Measurements on SnSr2 (NiSiTi type, Pnma) find a density of 4.29 g/cm³ (X-ray diffraction). According to r²SCAN+rVV10, SnSr2 [Fm-3m] has a volumetric mass density of 3.86 g/cm3 and an energy of cohesion of 3.19 eV per atom.
At the r²SCAN level, BFe2SiZr [Cmcm] shows a volume per atom of 13 A^3/atom.
According to r²SCAN+rVV10, AsCsZn [Cmcm] has a total magnetic moment per atom of 0.0 μB/atom.
According to r²SCAN, LiTl2IrF6 [P-3m1] has a volumetric mass density of 7.75 g/cm3, an energy above the convex hull of competing phases of 51 meV/atom and an energy of cohesion of 3.87 eV per atom.